Computed values

At the DFT (r2SCAN) level, K3Zn2F7 (I4/mmm, #139) shows a number of electrons in occupied 3p states per K atom of 6.0, a DOS-weighted average of E − E_VBM over occupied K 3p states of -10.87 eV, a number of electrons in occupied 3d states per Zn atom of 10, a DOS-weighted average of E − E_VBM over occupied Zn 3d states of -3.24 eV, a number of electrons in occupied 2p states per F atom of 5.8 and a DOS-weighted average of E − E_VBM over occupied F 2p states of -2.54 eV.
At the DFT (r2SCAN) level, PuNi2GeH (Cmcm, #63) shows a number of electrons in occupied 6d states per Pu atom of 2.5, an occupied Pu 6d band center relative to the Fermi level of -3.63 eV, a number of electrons in occupied 5f states per Pu atom of 5.4, an occupied Pu 5f band center relative to the Fermi level of -1.19 eV, a number of electrons in occupied 3d states per Ni atom of 8.9 and an occupied Ni 3d band center relative to the Fermi level of -2.08 eV.
At the DFT (r2SCAN) level, Pa3N4Se (P4/mmm, #123) shows a number of electrons in occupied 4p states per Se atom of 4.5 and an occupied Se 4p band center relative to the Fermi level of -3.74 eV.
At the r2SCAN+U level, Sr2CuIrO6 (I4/m) shows a number of electrons in occupied 3d states per Cu atom of 9.2, a DOS-weighted average of E − E_VBM over occupied Cu 3d states of -3.91 eV, a number of electrons in occupied 5d states per Ir atom of 6.0, a DOS-weighted average of E − E_VBM over occupied Ir 5d states of -5.15 eV, a number of electrons in occupied 2p states per O atom of 5.1 and a DOS-weighted average of E − E_VBM over occupied O 2p states of -2.94 eV.
According to DFT (r2SCAN), LaZn5 (Cmmm, #65) has a number of electrons in occupied 5d states per La atom of 3.2, an occupied La 5d band center relative to the Fermi level of -2.29 eV, a number of electrons in occupied 4f states per La atom of 0.2, an occupied La 4f band center relative to the Fermi level of -1.30 eV, a number of electrons in occupied 3d states per Zn atom of 10 and an occupied Zn 3d band center relative to the Fermi level of -7.64 eV.
At the DFT (r2SCAN) level, LaScRu (P4/nmm, #129) shows a number of electrons in occupied 5d states per La atom of 2.3, an occupied La 5d band center relative to the Fermi level of -1.97 eV, a number of electrons in occupied 4f states per La atom of 0.2, an occupied La 4f band center relative to the Fermi level of -1.95 eV, a number of electrons in occupied 3d states per Sc atom of 1.7 and an occupied Sc 3d band center relative to the Fermi level of -1.61 eV.
According to r2SCAN+U+rVV10, NaFe2Cl8 (C2/m, #12) has a number of electrons in occupied 3d states per Fe atom of 5.8, a DOS-weighted average of E − E_VBM over occupied Fe 3d states of -5.21 eV, a number of electrons in occupied 3p states per Cl atom of 5.5 and a DOS-weighted average of E − E_VBM over occupied Cl 3p states of -1.51 eV.
According to DFT (r2SCAN), RhPdAl2 (P4/mmm, #123) has a number of electrons in occupied 4d states per Rh atom of 8.5, an occupied Rh 4d band center relative to the Fermi level of -3.27 eV, a number of electrons in occupied 4d states per Pd atom of 9.3, an occupied Pd 4d band center relative to the Fermi level of -4.40 eV, a number of electrons in occupied 3p states per Al atom of 2.1 and an occupied Al 3p band center relative to the Fermi level of -4.62 eV.